DFT results

formula	symmetry	functional	bulk modulus [GPa]
tetragonal IrRh2O6	P42/mnm, tetragonal	r2SCAN	275